layered hexagonal (held flat) AlN with Ca on 12.5% of the cation sites and Sn on 12.5% of the cation sites (stress-free, one quasi-random Al36Ca6Sn6N48 cell) was studied in r2SCAN+rVV10 (remark: not checked against measurements), where its cell parameter a equals 3.418 Å and its lattice parameter c equals 4.369 Å.
gaseous BrF (name: bromine monofluoride) was studied in binary-encounter-Bethe (BEB) theory on G0W0 levels//ωB97X-D3(BJ) (remark: not checked against measurements), where its electron energy E_max at peak ionization cross section equals 82 eV.
Within harmonic transition-state theory on r2SCAN+rVV10//rev-vdW-DF2, the elementary step HCOOH* → CHOH* + O* on CH2CHCH2-covered Rh(111) with 3.0 preadsorbed CH2CHCH2 per nm² (1.01 nm² of surface per periodic cell) (remark: the same calculation in rev-vdW-DF2 missed its lab check on clean surfaces' barriers; the slab's lower magnetic state isn't used) is found to have a log₁₀ of the forward rate constant kf (s⁻¹) at 200 °C of 2.5, a log₁₀ of the forward rate constant kf (s⁻¹) at 300 °C of 4.1 and a log₁₀ of the forward rate constant kf (s⁻¹) at 400 °C of 5.3.
Within LAK on r2SCAN geometries, InSb (F-43m) with Pb on 3.12% of the In sites (4.5×10²⁰ cm⁻³) (periodic array of neutral dopants, at the undoped r2SCAN+rVV10 lattice, no spin-orbit coupling) (remark: not checked against measurements; its carriers are neither clearly free nor bound) is found to have an EV(doped) − EV(undoped) with the host cores aligned of -0.010 eV, a valence-band-edge spectral weight after doping of 99 %, a proportion of the VBM wavefunction residing on Pb of 0.7 % and an Ev(minority spin) − Ev(majority spin) of 0.015 eV.
An In atom (in C2H6In; bonded to 2 C, and to 2 O of the surface) of reacted InMe3 (split into C2H6In (on O) and CH3 (on Al)) on bare, unpassivated amorphous Al2O3 (0.90 nm⁻² coverage) was studied in r2SCAN on r2SCAN+rVV10 geometries (remark: one small patch, and a learned potential made the glass; other products may be lower), where its net Bader charge of the indium atom in the ground state equals 1.38 e, its Bader charge on core-ionised In, counting the hole's positive charge equals 1.79 e and its extra electrons in the adsorbate's Bader volumes with the core hole relative to the ground state (overestimate of charge transfer) equals 0.19.
Within DFT-r2SCAN, Cd on Ga's site next to Sn on Ga's site in wurtzite GaN in P63mc (charge 0) (remark: such values missed their lab check, which had only other elements) is found to have an initial-state shift in Ga 2p core-electron binding energy (ΔCEBE) from its perfect-crystal value, for a single atom 3.6 Å from the defect center of -0.19 eV, an initial-state shift in Ga 2p core-electron binding energy (ΔCEBE) from its perfect-crystal value, for a single atom 4.0 Å from the defect center of -0.18 eV, an initial-state Ga 2p core-level binding-energy shift relative to the perfect crystal, averaged over 2 atoms 4.2 Å from the defect center of -0.20 eV and an initial-state Ga 2p core-level binding-energy shift relative to the perfect crystal, averaged over 2 atoms 4.6 Å from the defect center of -0.20 eV.
Within optB88-vdW//rev-vdW-DF2, Al(C2H5) adsorbed on Al-terminated NiAl(100) (remark: the same calculation in rev-vdW-DF2 missed its lab check) is found to have a formation energy referenced to solid Al and gas-phase CH4 and H2 of 0.03 eV.
Within r2SCAN with HSE06 band edges + a polaron self-interaction correction, Ba on Al's site in Ga7AlAs8 in F-43m (an ordered alloy, in the growth that favours it most, with chemical potentials relative to the elements of -2.64 eV for Ba and -1.1 eV for Al) (remark: not converged with the cell's size; not checked against measurements) is found to have a charge-state 0 formation energy (EF at the VB maximum) of 3.59 eV and a formation energy with the Fermi level at midgap of 3.59 eV.
Within r2SCAN+rVV10, a gain peak (mostly the bend of CH bonded to two C and Ru) in the infrared difference spectrum (after less before, reacting groups only, field normal to the surface, 20 cm-1 line width) of the step O-H* + RuCpEt(CO)2 → O-Ru(C5H5)(CO)2* + C2H6 on hydroxylated (101) face of α-cristobalite SiO2 with 4.9 OH nm⁻² present as single silanols (cell covering 1.6 square nanometres) (remark: such values missed their lab check in r2SCAN+rVV10; the product may have lower forms) is found to have a harmonic wavenumber of 1450 cm-1.
the first transition state in the aqueous oxidation of the Si-Si bond of SiF3-Si(SiH3)2GeH3 (a cluster model of SiGe) by H2O2 (3 further explicit waters, etchant at 1 mol/L, multistep oxidation; at this point: Si-O forms and H transfer) was studied in B3LYP-D4/C-PCM, where its r(Si–Si_leaving) equals 2.354 Å, its magnitude of the imaginary vibrational frequency equals 514 cm-1, its length of the partially formed Si-O bond equals 1.913 Å and its angle θ between the incipient bond and the bond to the leaving group (LG) equals 87 deg.
A Ti dopant on a Mg site paired with a H interstitial in magnesium monoxide (charge state 0, C_3v symmetry) was studied in RPBE at r2SCAN's lattice, where its H–Ti bond length at the defect equals 1.617 Å.
The band of the bend of NH bonded to three Al (the higher in wavenumber of 2 such; one mode per cell) at the reacting site before the step O-H* + HfCl4 → O-HfCl3* + HCl on AlN(10-10) with all Al on-top sites singly occupied by OH and all N on-top sites by H (cell covering 0.9 square nanometres) was studied in DFT-PBEsol, where its harmonic wavenumber equals 978 cm-1.